Calculated properties

| Formula | Symmetry | Case | Method | Remark | Result | observed |
|---|---|---|---|---|---|---|
| Pd2Si | P-62m | (20-21)-oriented surface, outer planes as cut: Pd/Si/Pd/Pd2Si at depths of 0.0/0.1/0.4/0.5 Å | optB88-vdW//rev-vdW-DF2 | not checked against measurements | surface energy (at mid-range chemical potentials) 1.49 J m⁻² | - |
| a free-standing (101) film of 8 cation layers cut from polar orthorhombic (Pca21) ZrO2 | - | polar axis c, at +1.5% biaxial strain, with 1 × (OH⁻ added on the positive face and H⁺ added on the negative face) per 38 Å² cell | LDA on r2SCAN+rVV10 geometries | not checked against measurements | surface energy (mean of both faces, relative to the equally strained crystal and free H2O at 0 K) 1.28 J m⁻²; energy relative to the bulk monoclinic (P21/c) phase without strain and free H2O at 0 K 458.2 meV per cation; energy of the corresponding bulk at the same strain with respect to unstrained monoclinic (P21/c) bulk 77.5 meV per cation; reaction energy ΔE per +/− charge pair deposited on the surfaces of the adsorbate-free slab, with H2O as reactant (negative if downhill) -3.103 eV | - |
| substrate-free Hf0.5Zr0.5O2 film 8 cation layers thick, cut parallel to the (100) plane of the non-polar Pbcn crystal | - | 4.9 x 5.7 x 5.2 Å reference cell for hkl, interleaved Hf and Zr planes, uncovered surfaces | r2SCAN+rVV10 | not checked against measurements | surface energy (mean of both faces) 2.26 J m⁻²; energy difference E − Em (m: bulk monoclinic P21/c phase) 654.2 meV per cation; parent-crystal ΔE vs. bulk monoclinic (P21/c) 131.9 meV per cation; absolute vacuum-level difference between the two surfaces 0.00 eV | - |
| substrate-free SnO2 film (tetragonal rutile, P42/mnm) with (101) orientation and 5 layers of cations | - | no adsorbates | r2SCAN+rVV10 | not checked against measurements | surface energy (mean of both faces) 1.93 J m⁻²; total energy minus that of the bulk rutile (P42/mnm) phase 655.9 meV per cation; absolute vacuum-level difference between the two surfaces 0.00 eV | - |
| NiSi | Pnma | (100)-oriented surface, outer planes as cut: Si/Ni/Ni/Si at depths of 0.0/0.9/1.0/1.9 Å, axes: 5.2 × 3.4 × 5.6 Å | r2SCAN+rVV10//rev-vdW-DF2 | not checked against measurements | surface energy 2.63 J m⁻² | - |
| NbSi2 | P6422 | (10-10) surface, outer planes as cut: Nb/Si2/Si/Nb2 at depths of 0.0/0.7/1.3/2.1 Å | RPBE//rev-vdW-DF2 | not checked against measurements | surface energy (at mid-range chemical potentials) 2.28 J m⁻² | - |
| freestanding (111)-oriented monoclinic HfO2 (P21/c) thin film with a thickness of 8 cation layers | - | clean slab with optimized in-plane lattice vectors, areas as cleaved | r2SCAN+rVV10 | not checked against measurements | surface energy (mean of both faces) 1.69 J m⁻²; energy difference E − Em (m: bulk monoclinic P21/c phase) 320.8 meV per cation; absolute vacuum-level difference between the two surfaces 0.00 eV | - |
| Ni2Al3 | P-3m1 | (10-10) surface, outer planes as cut: AlNi/Al/AlNi/AlNi at depths of 0.0/1.2/2.3/3.5 Å, axes: 4.0 × 4.0 × 4.9 Å | r2SCAN+rVV10//rev-vdW-DF2 | not checked against measurements | surface energy 2.63 J m⁻² | - |
| C2/m β-Ga2O3 as a free-standing (100) film of 6 cation layers | - | indexed on a 12.2 × 3.0 × 5.8 Å cell, 2×1 cell, with 2 × (O replaced by NH) on each face per 35 Å² cell | PBEsol on r2SCAN+rVV10 geometries | not checked against measurements | surface energy (mean of both faces, relative to the crystal and free NH3 and H2O at 0 K) 0.85 J m⁻²; energy relative to the bulk β (C2/m) phase and free NH3 and H2O at 0 K 156.9 meV per cation; reaction energy ΔE per replacement of O with NH on the pristine film, consuming NH3 and releasing H2O (negative if favourable) 0.291 eV | - |
| a free-standing (110) film of 10 cation layers cut from rock salt (Fm-3m) MgO | - | 2×2 cell, with 1 H2O taken up on each face per 50 Å² cell | r2SCAN+rVV10 | this method missed its lab check | surface energy (mean of both faces, relative to the crystal and free H2O at 0 K) 1.84 J m⁻²; average adsorption energy E_ads per H2O molecule, referenced to the clean slab (negative if favourable) -2.681 eV | - |
| Nb | Im-3m | (110)-oriented surface, non-reconstructed | GGA-PBEsol | not checked against measurements | surface energy 2.30 J m⁻² | Nb (Im-3m): mean surface energy 2.1 J/m² (high temperature, printed temperature unit doubtful) |
| substrate-free TiO2 film (tetragonal rutile, P42/mnm) with (100) orientation and 6 layers of cations | - | 2×2 cell, with 3 × (O replaced by 2 F) on each face per 54 Å² cell | PBEsol on r2SCAN+rVV10 geometries | not checked against measurements | surface energy (mean of both faces, relative to the crystal and free HF and H2O at 0 K) -0.38 J m⁻²; substitution energy per O replaced with 2 F, relative to the clean slab, with HF as reactant and H2O as by-product (negative if exothermic) -1.341 eV; absolute vacuum-level difference between the two surfaces 0.01 eV | - |